Computed values

crystal & space group & system & functional & remark & binding energy to the dislocation (positive if they attract, Fermi level at mid-gap, charge 0 at the core and +1 in the bulk) [eV] & binding energy to the dislocation (positive if they attract, charge +1) [eV] & binding energy to the dislocation (positive if they attract, charge 0) [eV] \\
\hline
cubic Si (silicon) & Fd-3m & interstitial Zn at a vacancy Frank partial dislocation, Burgers vector 1/3⟨111⟩, line along ⟨110⟩, fault plane (111), core structure: 5/7 ring, with every atom fourfold, one defect per 15.4 Å of line & HSE06 on r2SCAN geometries & the same calculation in r2SCAN missed its lab check & 1.42 & 1.18 & 1.59 \\